Calculated properties

* V2Pd (P4/nmm): PET-OMat-S (machine-learned potential) (remark: without LO-TO splitting) top zone-centre optical mode 307 cm-1
* NaSr3TaO6 (R-3c), neutral Na vacancy, 44-site supercell, all Δμ = 0 relative to the elemental phases: vdW-DF2 (remark: doubtful: it includes the strain energy of another functional's geometry) formation energy E_f 3.23 eV
* BaZn2AlGe (I4mm), neutral Ge vacancy, 25-atom supercell: r²SCAN+SOC average DOS within approximately ±0.4 eV of the Fermi level 0.328 states/eV per atom
* PS2 (P-3m1): r²SCAN+D3(BJ) unit cell dimension a 3.261 Å, cell length c 5.781 Å, calculated density 2.965 g/cm3, mean nearest-neighbour (NN) spacing 2.316 Å, P–neighbour distance averaged over the 6 closest atoms 2.316 Å
* (110) ZrV2Ru3 surface (P4/mmm), 8.4 Å slab: rev-vdW-DF2 work function 4.57 eV
* ordered Cd0.5Hg0.5Te (P3m1), Zn replacing Hg (site 2 of 2), 1 of 8 replaced: HSE (remark: doubtful: it includes the strain energy of another functional's geometry) substitution energy E_sub -0.58 eV
* Ti3Se4 (P63/m): vdW-DF2 average DOS within approximately ±0.4 eV of the Fermi level 0.677 states/eV per atom
* (11-20) MgCd2S2Te surface (P3m1), 4.2 Å slab: HSE electron affinity 3.17 eV